With AM05, we obtain for tetragonal Ba2ScBiN6 [P4/mmm] ([110] axis strained uniaxially by +1.6%) a calculated band gap of 0.0 eV.
With r²SCAN0, we obtain for C22H12Se2 [P1] a calculated band gap of 2.5 eV.
With HSE06+D3, we obtain for monoclinic C2H8FN4O4P [Cc] ([001] axis strained uniaxially by -0.8%) a calculated band gap of 6.7 eV.
Calculations on monoclinic Ni4Pd3In3 [P2/m] with r²SCAN yield a calculated band gap of 0.0 eV.